ωB97M-V/SMD//B3LYP-D4 with no outer waters gives the aqueous conversion of [Ca(C3H3O4)(H2O)6]⁺ (dodecahedral, singlet, ligand bound by 2 carboxyl O, protonated at carboxyl O) to [Ca(C3H3O4)(H2O)7]⁺ (dodecahedral, singlet, ligand bound by 1 carboxyl O, protonated at carboxyl O) (balanced by liquid water; ligand, in any protonation state: malonate) (remark: not checked against measurements) a standard ΔG at 25 °C of 28.7 kJ/mol.

r2SCAN-D4/SMD//B3LYP-D4 with no outer waters gives the aqueous conversion of [TiO(C2H4O2)2(H2O)3]²⁺ (distorted octahedral, singlet, ligand bound by 2 carboxyl O, protonated at carboxyl O ×2) to [Ti(C2H3O2)(C2H4O2)(OH)(H2O)3]²⁺ (octahedral, singlet, ligand bound by 2 carboxyl O, protonated at carboxyl O) (balanced by liquid water; ligand, in any protonation state: acetate) (remark: not checked against measurements) a standard ΔG at 25 °C of 0.5 kJ/mol.

LC-ωPBE-D3(BJ)/SMD//B3LYP-D4 with no outer waters gives the aqueous conversion of [Y(C2H4O7P2)(H2O)4]⁻ (capped trigonal prismatic, singlet, ligand bound by 3 phosphoryl O, protonated at alcohol O) to [Y(C2H5O7P2)(OH)(H2O)5]⁻ (square antiprismatic, singlet, ligand bound by 2 phosphoryl O, protonated at alcohol O and phosphoryl O) (balanced by liquid water; ligand, in any protonation state: 1-hydroxyethane-1,1-diphosphonate) (remark: not checked against measurements) a standard ΔG at 25 °C of 40.1 kJ/mol.

ωB97M-V/SMD//B3LYP-D4 with no outer waters gives the aqueous conversion of [Sb(C10H13N2O8)] (roughly square pyramidal, singlet, ligand bound by 2 amine N and 3 carboxyl O, protonated at carboxyl O) to [Sb(C10H13N2O8)(H2O)] (pentagonal pyramidal, singlet, ligand bound by 2 amine N and 3 carboxyl O, protonated at carboxyl O) (balanced by liquid water; ligand, in any protonation state: ethylenediaminetetraacetate) (remark: not checked against measurements) a standard ΔG at 25 °C of 27.6 kJ/mol.